Simulation summary

Formula; Space group; Functional; Remark; Bulk modulus B [GPa]
MgAuCu2; I4/mmm, tetragonal; HSE; -; 104
Ca3Cu7Mg2; R-3m; GGA-PBEsol; -; 67
Ti4Co3IrGe4; Pm, monoclinic; PET-OMat-S (machine-learned potential); -; 162
Ni3RhAg2Cu6; I4mm, tetragonal; SevenNet-0 (machine-learned potential); -; 150
Cs2BaCdAs2; P-4m2, tetragonal; r²SCAN; -; 21
YScN2; Pmmm, orthorhombic; GGA-PBEsol; -; 188
AuAgCu2; Pmmm, orthorhombic; EAM (force field); -; 121
Rh3Ru4Ti; Pmm2, orthorhombic; PET-OMat-S (machine-learned potential); -; 248
Ti4AuC2As; P-6m2, hexagonal; PET-OMat-S (machine-learned potential); -; 157
K2AgAuZrTe4; C222, orthorhombic; r²SCAN; -; 22
PdRh4Pt3Ag4; Cm; MACE-MPA-0 (machine-learned potential); -; 163
InGaAs2; P4/mmm, tetragonal; MACE-MPA-0 (machine-learned potential); -; 67
Rh5Sn; C2/m, monoclinic; PET-OMat-S (machine-learned potential); -; 213
RhPt2Al3; P4/mmm, tetragonal; GGA-PBEsol; -; 205
Cd3Zn3S4Se2; C2; GGA-PBEsol; -; 65
Fe10Co12AlIn; C2/m, monoclinic; PET-OMat-S (machine-learned potential); -; 179
Pd4AsN7; R3, rhombohedral; PET-MAD-S 1.6 (machine-learned potential); -; 93
Mg4SnTe2Se3; Cm, monoclinic; PET-OMat-S (machine-learned potential); -; 31
Cd4AsSe2I; I-42m; GGA-PBEsol; -; 43
K2MnHgCl6; P-1; PET-OMat-S (machine-learned potential); not the ground state; 16
Ca2Pd6Sn; P-3m1; PET-MAD-S 1.6 (machine-learned potential); -; 102
Mg12Sc; I4/mmm, tetragonal; SevenNet-0 (machine-learned potential); -; 39
Ca2Pd6Sb3; P-62m; PET-OMat-S (machine-learned potential); -; 77
ZrFe4SiGe; Cmmm, orthorhombic; MACE-MPA-0 (machine-learned potential); -; 162
Rh2Co5; R-3m, rhombohedral; GGA-PBEsol; -; 241
Y2PdAs2; P63mc, hexagonal; PET-OMat-S (machine-learned potential); -; 86
Zr2VFe3; P63/mmc, hexagonal; GGA-PBEsol; -; 167
V3Te; Pm-3n; r²SCAN; -; 191
Pt2PdCu3; P4/mmm; MACE-MPA-0 (machine-learned potential); -; 158
ZrPt2S2Se4; P3m1, trigonal; rVV10; -; 46
Rh8InGaAl6; I4/mmm, tetragonal; PET-MAD-S 1.6 (machine-learned potential); -; 177
La2YLuO6; R3, rhombohedral; r²SCAN; -; 131